Calculated properties

1. NiRb2S2 [#71]: MACE-MPA-0+D3(BJ) (machine-learned potential) formation enthalpy -0.94 eV per atom
2. permingeatite (Cu3SbSe4): SG4 (remark: doubtful: it includes the strain energy of another functional's geometry) formation enthalpy -0.13 eV per atom [expt.: formation enthalpy = -178.6 kJ/mol, or -0.2314 eV/atom (298 K, EMF)]
3. TiHfS4 [#12]: DFT-LDA (remark: doubtful: it includes the strain energy of another functional's geometry) formation enthalpy -1.56 eV per atom
4. Nb2Te3 [C2/m]: GGA-PBEsol formation enthalpy -0.47 eV per atom
5. Al5Cu2Co2Ir [#12]: BLYP (remark: doubtful: it includes the strain energy of another functional's geometry) formation enthalpy -0.46 eV per atom
6. CoIr5 [#189]: MACE-MPA-0 (machine-learned potential) (remark: not the ground state) formation enthalpy 0.05 eV per atom
7. TlTaF6 [Fm-3m]: r2SCAN meta-GGA formation enthalpy -3.18 eV per atom
8. lead selenide [#194]: OFR2 (remark: doubtful: it includes the strain energy of another functional's geometry) formation enthalpy -0.58 eV per atom [expt.: PbSe (Fm-3m): formation enthalpy = -102.9 kJ/mol (298 K)]
9. Nb2Ta2SeS11 [#6]: PET-OMat-S (machine-learned potential) (remark: doubtful: it includes the strain energy of another functional's geometry) formation enthalpy -0.76 eV per atom
10. Ga2Ni2ScLu3 [#107]: BEEF-vdW (remark: doubtful: it includes the strain energy of another functional's geometry) formation enthalpy -0.51 eV per atom
11. Ag4TeO4S [#198]: HSE06 hybrid DFT (remark: doubtful: it includes the strain energy of another functional's geometry) formation enthalpy -0.78 eV per atom
12. Ti3FeRh2 [P4/mmm]: GGA-PBEsol formation enthalpy -0.66 eV per atom
13. IrCeSb [#62]: GGA-PBEsol formation enthalpy -0.84 eV per atom
14. Li2TiN2 [P-3m1]: r2SCAN meta-GGA formation enthalpy -1.23 eV per atom
15. Al3In2P4Sb [#160]: LAK (remark: doubtful: it includes the strain energy of another functional's geometry) formation enthalpy -0.47 eV per atom
16. Pt5Zn3 [Cmmm]: optB86b-vdW (remark: doubtful: it includes the strain energy of another functional's geometry) formation enthalpy -0.43 eV per atom
17. RuCo4Al2Si3 [Amm2]: r2SCAN meta-GGA (remark: doubtful: it includes the strain energy of another functional's geometry) formation enthalpy -0.55 eV per atom
18. Zr2HfCo6Si6 [#139]: vdW-DF-cx (remark: doubtful: it includes the strain energy of another functional's geometry) formation enthalpy -0.82 eV per atom
19. RuY3Ba [#51]: GGA-PBEsol formation enthalpy -0.16 eV per atom
20. Al2InAs3 [#31]: HSE06 hybrid DFT formation enthalpy -0.53 eV per atom
21. LiRb2As [#63]: GGA-PBEsol formation enthalpy -0.42 eV per atom
22. Al3Ta2 [#43]: DFT-LDA (remark: doubtful: it includes the strain energy of another functional's geometry) formation enthalpy -0.20 eV per atom [expt.: Al3Ta2 (phase not stated): formation enthalpy = -94.6 kJ/mol (298 K, Knudsen effusion mass spectrometry)]
23. Pb3S2Se [#71]: r2SCAN meta-GGA formation enthalpy -0.68 eV per atom
24. Pd4YSb2 [#136]: rMS-RPBEl (remark: doubtful: it includes the strain energy of another functional's geometry) formation enthalpy -0.76 eV per atom